Computed values

When the etch step (*Si)2SiCl2 + HCl(g) → (*Si)SiCl3 + *SiH (HCl breaking the Si-Si back bond; once the site has reacted with 1 Cl2) on (2×1) Si(100) with Cl on every dimer atom, one each (1.18 nm² slab cell) is calculated with HSE06-D3(BJ)//r²SCAN+rVV10 (remark: not checked against measurements; includes the strain of a crowded layer), the adsorption energy E$_{ads}$ prior to reaction, with negative values for exothermic adsorption is -0.19 eV and the reaction energy from the separated reactants to the product is -1.10 eV.
When a single gas-phase pair of neutral Cu and La atoms (lowest electronic state found, head-on collision, vs. center-of-mass energy) is calculated with scalar-relativistic r²SCAN (remark: not checked against measurements), the r$_{min}$(E = 300 eV) is 0.868 Å, the r$_{min}$(E = 1000 eV) is 0.641 Å and the r$_{min}$(E = 3000 eV) is 0.459 Å.
We ran scalar-relativistic r²SCAN on a single gas-phase pair of neutral F and Tl atoms (lowest-lying state found, rV(r)/(Z_1Z_2) in atomic units) (remark: not checked against measurements; lacks spin-orbit coupling, which matters here) and found that its screening function at an interatomic distance of 0.9 Å is 0.0117, its screening function at an interatomic distance of 1 Å is 0.00818, its screening function at an interatomic distance of 1.1 Å is 0.00558, its screening function at an interatomic distance of 1.2 Å is 0.00363, its screening function at an interatomic distance of 1.3 Å is 0.00216 and its screening function at an interatomic distance of 1.4 Å is 0.00112.
We ran r²SCAN+rVV10 on W(110) with adsorbed ClF$_3$ and no other surface species or termination layer (coverage 0.88 per nm², reacted: split into Cl (on W) and 3 × F (on W), 3 Cl-F bonds opened) and found that its nonlocal dispersion contribution to the adsorption energy is -0.41 eV.
When an In atom (bonded to 6 O; 3.55 Å from the defect) at an O vacancy holding one H (charge -1; as H on metal; the missing O was bonded to 2 In, 1 Ga and 1 Zn; nearest metals Zn at 1.9 Å, Ga at 2.0 Å, In at 2.1 Å, In at 2.4 Å and Ga at 3.4 Å) in amorphous phase of In-Ga-Zn-O with 3:1:2 cation stoichiometry is calculated with HSE06 on r²SCAN geometries (remark: such values missed their lab check, which had only other elements; a learned potential made the glass; it may ionize in a larger cell; metals trap two of the electrons, and in HSE06 such forms are almost never as stable as charge +1), the quadrupole coupling constant C_Q of ¹¹⁵In is 207 MHz.
When an m-Hf$_{0.5}$Zr$_{0.5}$O$_2$ (011) slab in vacuum (P21/c, 16 cation layers) (alternating Hf/Zr atomic layers, clean surfaces) is calculated with LDA on r²SCAN+rVV10 geometries (remark: not checked against measurements), the specific surface energy (mean of both faces) is 1.76 J m-2, the E − E(bulk monoclinic P21/c) is 257.7 meV per cation and the absolute vacuum-level difference between the two surfaces is 0.04 eV.
When the reaction EtOH → OEt* + H* (by O-H scission; EtOH = ethanol) on hydroxylated ($\bar{1}$11) surface of monoclinic ZrO$_2$, with 4.5 bridging OH groups per nm² (in-plane cell area 1.33 nm²) is calculated with r²SCAN+rVV10, the product-state length of the newly formed H–O bond is 1.00 Å and the product-state length of the newly formed O–Zr bond is 2.05 Å.
When H interstitial defect in amorphous InGaZnO$_4$ (168-atom supercell, sample 1, E$_F$ at the CBM, referenced to ½H$_2$) is calculated with DD-PBE0 (remark: a learned potential made the glass; not checked against measurements), the formation energy at the most stable site in charge state +1 is -0.70 eV and the lowest formation energy over sites at charge -1, considering only hydride configurations at -1 is 0.12 eV.
We ran r²SCAN molecular dynamics on the recoil ejection of O from the surface of bare wurtzite ZnO(10-10) (single trajectory, topmost O bonded to 3 Zn atoms of the slab and given 7.07 eV of kinetic energy along the outward normal, 1.34 nm² supercell, T = 0 K) and found that its attractive force drawing O back to the surface after 5.95 fs is 3.21 eV/Å, its attractive force drawing O back to the surface after 12.71 fs is 4.47 eV/Å, its attractive force drawing O back to the surface after 19.88 fs is 3.22 eV/Å, its attractive force drawing O back to the surface after 30.82 fs is 1.32 eV/Å, its attractive force drawing O back to the surface after 43.82 fs is 0.91 eV/Å and its attractive force drawing O back to the surface after 61.75 fs is 0.49 eV/Å.
We ran HSE06+rVV10 on r²SCAN+rVV10 geometries on one Re atom on a freestanding ML h-BN membrane with a single B-site vacancy (V_B) (remark: not checked against measurements; leaving the opening costs more) and found that its through-sheet diffusion barrier from where the atom lands is 1.15 eV.
When zinc blende ZnO with Mg on 25% of the cation sites (stress-free, one quasi-random Zn36Mg12O48 cell) is calculated with HSE06 on r²SCAN+rVV10 geometries (remark: not checked against measurements), the valence band offset relative to the wurtzite phase (anion-aligned) is 0.00 eV and the ΔCBM vs. wurtzite, anion alignment is -0.11 eV.
When N on O's site in rutile SnO2 [P42/mnm] (charge +2, spin 1/2, about C1 symmetry, nucleus: Sn with 5 O at 1.94 to 2.44 Å and 1 N at 2.06 Å, 2.06 Å from the atom with the most spin) is calculated with HSE06 (remark: this charge is never the stable one; the isotropic part lacks core polarization), the a$_{iso}$(¹¹⁹Sn) is 333 MHz and the axial hyperfine parameter b(¹¹⁹Sn) in A∥ = a + 2b is 4.47 MHz.
We ran r²SCAN + defect scattering theory on the $\mathrm{F_{i}}$ defect in metallic silver (Ag) [Fm$\bar{3}$m] and found that its Δρ$_0$/c in the dilute limit is 3.50 μΩ cm per at.%.
We ran ωB97M-V/SMD//B3LYP-D4 with 12 explicit outer waters and a learned potential's vibrations on the aqueous conversion of [MoOF5]⁻ (octahedral, singlet) to [MoOF5(H2O)]⁻ (pentagonal bipyramidal, singlet) (H₂O(l) used to balance the equation) (remark: not checked against measurements; unsure by about 10 kJ/mol) and found that its standard Gibbs energy change at 25 °C is 25.0 kJ/mol.
When thermal ALD of IrAl on Al/Ir-terminated IrAl(110) from Ir(acac)(CO)2, then Al(CH3)3, then H2 (doses: 10 Pa for 2 s then 100 Pa for 10 s then 100 Pa for 10 s, with 5 s purges, acac: acetylacetonate) is calculated with a mean-field microkinetic model on r²SCAN+rVV10//rev-vdW-DF2 (worse than guessing on published processes) (remark: this model missed its lab check; growth from the precursor alone may be false; the model has no sink for the precursor's carbon, so any that stays limits growth; self-limited growth, off the film's composition, with solid C favoured; not yet steady), the net growth per cycle (GPC) of Al at 300 °C is 1.2 atoms/nm² and the net growth per cycle (GPC) of Ir at 300 °C is 0.40 atoms/nm².
When the reaction TaBr5(g) + 2 SiCl4(g) + 13/2 H2(g) → TaSi2(s) + 5 HBr(g) + 8 HCl(g) is calculated with RPBE//rev-vdW-DF2 (remark: this method missed its lab check, putting depositions too far uphill), the ΔE$_{el}$ for the reaction is 7.86 eV, the ΔG at 200 °C with each gas at 1 bar is 5.13 eV, the ΔG at 300 °C with each gas at 1 bar is 4.57 eV and the ΔG at 400 °C with each gas at 1 bar is 4.02 eV.
We ran rev-vdW-DF2 on freestanding 2H-MoS$_2$ (monolayer, 4% biaxial tensile strain) with one S interstitial inside the sheet (remark: the same atoms are lower as another defect; not checked against measurements) and found that its neutral formation energy referenced to α-S is 4.13 eV, its defect formation energy in the neutral charge state, Mo-rich limit is 5.40 eV and its defect formation energy in the neutral charge state, S-rich limit is 4.13 eV.
When gaseous MoClBr3⁺ (cation of: tribromochloromolybdenum) is calculated with ωB97M-V//ωB97X-D3(BJ), the 2S+1 (ground state) is 2.
When near-interface oxygen vacancy in a-HfO$_2$/a-InGa$_3$Zn$_2$O$_8$ (0.1 Å into the amorphous HfO2 from interface 2, total charge +2, reaction: H in the O vacancy + H on a nearby anion → the vacancy + H2) is calculated with r²SCAN + transition-state theory with a kT/h prefactor (remark: one path at one site in one model; the reactants have a lower arrangement; not checked against measurements), the log10 of the zero-point-energy-corrected forward reaction frequency in Hz (s⁻¹) at 125 °C is 6.0 and the log10 of the zero-point-energy-corrected forward reaction frequency in Hz (s⁻¹) at 400 °C is 9.0.
We ran DLPNO-CCSD(T)/CBS//B3LYP-D4 plus ωB97M-V/SMD solvation on HF$_2$⁻ attack on SiH$_2$(OSiH$_3$)–OSiH$_3$ (molecular model of HSQ) in water with cleavage of the Si–O bond (explicit solvation by 3 further H2O, 1 mol dm⁻³ etchant, by an associative mechanism) (remark: this method missed its lab check; the change with temperature is unreliable) and found that its log10 of the Eyring rate constant per bond (s⁻¹) at 80 °C and 1 M etchant is 4.1.
When the $\mathrm{P_{Si}}$-$\mathrm{C_{Si}}$ complex in beta-trisilicon tetranitride [P6$_3$/m] (charge +1, atom: P with 4 N at 1.55 to 1.69 Å, part of the defect) is calculated with r²SCAN ΔSCF (remark: such values missed their lab check, which had only other elements), the P 2p core-level binding energy shift relative to substitutional P on the Si site in charge state +1 is -1.06 eV, the P 2p initial-state CLS vs. P_Si (q = +1) is -1.08 eV and the final-state contribution to the P 2p core-level shift relative to P on the Si site in charge state +1 is 0.02 eV.
When HNMe2 adsorbed on bare bixbyite Y2O3(111) (not dissociated, surface concentration 0.52E14 cm-2) is calculated with ωB97M-V//r²SCAN+rVV10, the adsorption energy E$_{ads}$ (negative = exothermic) is -1.29 eV.
We ran ωB97M-V//ωB97X-D3(BJ) on the gas-phase dissociative electron attachment e⁻ + Pt(MeCp)Me2 → PtMe2⁻ + MeCp (remark: not checked against measurements) and found that its thermochemical reaction threshold ΔE(0 K) is 1.40 eV.
We ran HSE06 on r²SCAN+rVV10 geometries on Er-doped monoclinic HfO$_2$ (P21/c) with Er on 6.25% of cation sites and charge-compensating vacancies on 1.56% of O sites (Hf$_{30}$Er$_2$O$_{63}$ SQS supercell, one configuration, matched to the polar phase's (111) plane at +2% biaxial strain, own lowest-energy orientation) (remark: not checked against measurements; 4f levels left out) and found that its theoretical electronic band gap (counting any defect levels) is 5.30 eV.
When the reaction O-H* + Zr(NMe2)4 → O-Zr(NMe2)3* + HNMe2 (Zr(NMe2)4 = tetrakis(dimethylamido)zirconium) on a-Al$_2$O$_3$ slab with 7.2 surface OH per nm² (in-plane cell area 1.11 nm²) is calculated with r²SCAN+rVV10 (remark: crowded by its periodic images; one patch of a glass that a learned potential made; the slab has a lower form), the partial charge of the reacting H atom at the transition state from Bader analysis is 0.58 e, the partial charge of the reacting Zr atom at the transition state from Bader analysis is 2.43 e and the partial charge of the reacting N atom at the transition state from Bader analysis is -1.22 e.
We ran HSE06 on r²SCAN geometries on a Zn atom (bonded to 5 O; 3.21 Å from the defect) at interstitial H (charge +1; as a hydroxyl; nearest metals Zn at 2.6 Å, In at 2.8 Å, Zn at 2.8 Å, In at 2.9 Å and Ga at 3.0 Å) in amorphous phase of In-Ga-Zn-O with 5:1:3 cation stoichiometry (remark: such values missed their lab check; a learned potential made the glass; includes a lasting rearrangement of the glass) and found that its QCC C_Q for Zn-67 is 16.3 MHz.
When Li_i in a-SiOCN:H (11% H) (E$_F$ at midgap) is calculated with r²SCAN (remark: not checked against measurements; the glass is a bond-switching model), the lowest-energy charge state is 1 e.
We ran HSE06 on the $\mathrm{O_{i}}$-$\mathrm{Sn_{Si}}$ complex in alpha-quartz silicon(IV) oxide (charge +1, spin 1/2, about C1 symmetry, nucleus: Si with 4 O at 1.60 to 1.62 Å, 4.33 Å from the atom with the most spin) and found that its ∫(ρ↑ − ρ↓) dV over the atom's Voronoi cell is 0.000 electrons.
We ran optB88-vdW//PBE0-D3(BJ) on the gas-phase reaction Al(CH3CH(CH3)O)Cl2 → Al(CH3CH(CH2)O)Cl + HCl (remark: not checked against measurements) and found that its enthalpy of reaction at 298 K is 235.4 kJ/mol.
When the reaction BH3(g) → BH2* + H* (dissociative adsorption; BH2 goes to the As atom and H to the Si atom) at the two atoms of one dimer (bare Si and bare As) on bare silicon (001) wafer surface, 2×1 reconstructed (in-plane supercell area 2.36 nm²) is calculated with transition-state theory on HSE06-D3(BJ)//r²SCAN+rVV10 (remark: r2SCAN+rVV10 missed its lab check on barriers; a barrierless path may exist; a higher saddle may lie on the way; its electronic state is in doubt; the adsorbed state is at another site; the saddle may be that of another motion), the log10[k(400 °C)/s⁻¹], starting from the adsorbed state is 3.5, the log10[k(600 °C)/s⁻¹], starting from the adsorbed state is 5.8, the log10[k(800 °C)/s⁻¹], starting from the adsorbed state is 7.1 and the log10[k(1000 °C)/s⁻¹], starting from the adsorbed state is 8.1.
When an O atom (bonded to 4 Zn at 1.93 to 2.00 Å) in amorphous In-Ga-Zn oxide (In:Ga:Zn = 1:3:2) (defect-free, quenched sample 7) is calculated with r²SCAN with semicore states (remark: such values missed their lab check; a learned potential made the glass), the C_Q(¹⁷O) is -1.81 MHz.
We ran B2GP-PLYP-D3(BJ)//ωB97X-D3(BJ) on gaseous Hf(NEtMe) (name: (ethylmethylamido)hafnium) (remark: not checked against measurements) and found that its IP_ad is 5.74 eV.